DFT (r2SCAN) gives MnO6PdPt (space group No. 163) an electrons per atom (filled shells, O 2p) of 4.8 and a band centre from the valence band top (filled shells, O 2p) of -3.97 eV.
DFT (r2SCAN) predicts that Co2MgY2 (space group No. 65) has an electrons per atom (filled shells, Y 4d) of 2.3, a band centre from the Fermi level (filled shells, Y 4d) of -1.70 eV, an electrons per atom (filled shells, Co 3d) of 7.9 and a band centre from the Fermi level (filled shells, Co 3d) of -2.15 eV.
DFT (r2SCAN) predicts that BiCuOSe (space group No. 129) has an electrons per atom (filled shells, Bi 6s) of 1.8, a band centre from the valence band top (filled shells, Bi 6s) of -10.46 eV, an electrons per atom (filled shells, Bi 6p) of 1.5, a band centre from the valence band top (filled shells, Bi 6p) of -5.26 eV, an electrons per atom (filled shells, Cu 3d) of 9.8 and a band centre from the valence band top (filled shells, Cu 3d) of -2.02 eV.
DFT (r2SCAN) gives Ag5AuSn2 (space group No. 55) an electrons per atom (filled shells, Ag 4d) of 9.8, a band centre from the Fermi level (filled shells, Ag 4d) of -5.01 eV, an electrons per atom (filled shells, Au 5d) of 9.7, a band centre from the Fermi level (filled shells, Au 5d) of -4.77 eV, an electrons per atom (filled shells, Sn 5s) of 1.7 and a band centre from the Fermi level (filled shells, Sn 5s) of -7.43 eV.
DFT (r2SCAN) predicts that Ba3Pt8Sn (space group No. 160) has an electrons per atom (filled shells, Sn 5p) of 2.4 and a band centre from the Fermi level (filled shells, Sn 5p) of -3.81 eV.
DFT (r2SCAN) predicts that CuGa3Zn (space group No. 2) has an electrons per atom (filled shells, Cu 3d) of 9.7, a band centre from the Fermi level (filled shells, Cu 3d) of -3.48 eV, an electrons per atom (filled shells, Zn 3d) of 9.9, a band centre from the Fermi level (filled shells, Zn 3d) of -7.95 eV, an electrons per atom (filled shells, Ga 4s) of 1.1 and a band centre from the Fermi level (filled shells, Ga 4s) of -7.17 eV.
DFT (r2SCAN) gives CoFeNbTi (space group No. 216) an electrons per atom (filled shells, Ti 3d) of 2.9, a band centre from the Fermi level (filled shells, Ti 3d) of -2.25 eV, an electrons per atom (filled shells, Nb 4d) of 4.5, a band centre from the Fermi level (filled shells, Nb 4d) of -2.72 eV, an electrons per atom (filled shells, Fe 3d) of 6.9 and a band centre from the Fermi level (filled shells, Fe 3d) of -2.09 eV.
DFT (r2SCAN) gives GaPu3S6 (space group Cmc21) an electrons per atom (filled shells, Ga 4s) of 0.9, a band centre from the valence band top (filled shells, Ga 4s) of -8.44 eV, an electrons per atom (filled shells, Ga 4p) of 1.6, an electrons per atom (filled shells, Pu 6d) of 1.9, an electrons per atom (filled shells, Pu 5f) of 5.3 and a band centre from the valence band top (filled shells, Pu 5f) of -0.79 eV.